Calculations on a surface Co atom (bonded to 9 Co, and to C and O of the adsorbate; level with the adsorbate-free surface's top heavy atom; one of 2 alike) beside intact adsorbed CoCp(CO)2 on bare Co(0001) (coverage 1.19 per nm²) with r2SCAN ΔSCF on r2SCAN+rVV10 geometries (remark: its lab check passed, but had no case like this; its calibration, in a metal, may not carry over; about the mean of a spin-split line) yield a core-level Co 2p3/2 binding energy (from the Fermi level, calibrated to one measured line) of 778.40 eV.